Computed values

MgLiSn in F-43m / r²SCAN / lowest optical phonon frequency at Γ (imaginary shown as negative) 152.8 cm⁻¹
In2Ga5N7 in I-4m2, tetragonal / GFN1-xTB (tight binding) / lowest optical phonon frequency at Γ (imaginary shown as negative) 54.63 cm⁻¹
Sr2PbZrO6 in Fm-3m, at 7.5 GPa / r²SCAN / lowest optical phonon frequency at Γ (imaginary shown as negative) -204.3 cm⁻¹
PtNiCu4Ga4 in P4mm, tetragonal / SevenNet-0 (machine-learned potential) / lowest optical phonon frequency at Γ (imaginary shown as negative) 29.65 cm⁻¹
3R-molybdenum(IV) sulfide in R3m, rhombohedral, +3.6% uniaxial strain parallel to [11-20] / LDA / lowest optical phonon frequency at Γ (imaginary shown as negative) 287.8 cm⁻¹
CuPt-ordered GaP0.5As0.5 / GFN1-xTB (tight binding) / lowest optical phonon frequency at Γ (imaginary shown as negative) 58.96 cm⁻¹
In5AlP2As4 in Cm, monoclinic / PET-OMAD-S+D3(BJ) (machine-learned potential) / lowest optical phonon frequency at Γ (imaginary shown as negative) 35.58 cm⁻¹
LiCaGaAs2 in P3m1, -1.2% biaxial strain in the (0001) plane / SevenNet-l3i5+D3(BJ) (machine-learned potential) / lowest optical phonon frequency at Γ (imaginary shown as negative) 74.83 cm⁻¹